Calculated properties

| Compound | Space group | Theory | Theoretical bandgap with any SOC correction, minus the depth of the electron polaron level [eV] |
|---|---|---|---|
| orthorhombic CaZrO3 | Pnma | derived from HSE06, and from the study of self-trapping (r2SCAN, with the carrier's self-interaction removed), with any spin-orbit correction | 4.89 |
| powellite (CaMoO₄) | - | derived from HSE06, and from the study of self-trapping (r2SCAN, with the carrier's self-interaction removed), with any spin-orbit correction | 3.37 |
| Lu2TiO5 | Cmcm | derived from HSE06, and from the study of self-trapping (r2SCAN, with the carrier's self-interaction removed), with any spin-orbit correction | 3.16 |
| wurtzite-derived BeN₂Si | - | derived from HSE06, and from the study of self-trapping (r2SCAN, with the carrier's self-interaction removed), with any spin-orbit correction | 4.27 |
| BaO₆SnSrZr | #216 | derived from HSE06, and from the study of self-trapping (r2SCAN, with the carrier's self-interaction removed), with any spin-orbit correction | 4.16 |
| ecandrewsite (O₃TiZn) | - | derived from HSE06, and from the study of self-trapping (r2SCAN, with the carrier's self-interaction removed), with any spin-orbit correction | 3.46 |
| O₇PbTi₃ | #11 | derived from HSE06, and from the study of self-trapping (r2SCAN, with the carrier's self-interaction removed), with any spin-orbit correction | 2.74 |
| orthorhombic Mo₃O₁₂Sc₂ | - | derived from HSE06, and from the study of self-trapping (r2SCAN, with the carrier's self-interaction removed), with any spin-orbit correction | 3.55 |
| rutile O₂Ti | - | derived from HSE06, and from the study of self-trapping (r2SCAN, with the carrier's self-interaction removed), with any spin-orbit correction | 2.66 |
| Bi₂CdO₆Ti | #146 | derived from HSE06, and from the study of self-trapping (r2SCAN, with the carrier's self-interaction removed), with any spin-orbit correction | 2.25 |
| HfMgO₃ | #148 | derived from HSE06, and from the study of self-trapping (r2SCAN, with the carrier's self-interaction removed), with any spin-orbit correction | 4.74 |
| wolframite-type InO₄Ta | - | derived from HSE06, and from the study of self-trapping (r2SCAN, with the carrier's self-interaction removed), with any spin-orbit correction | 4.62 |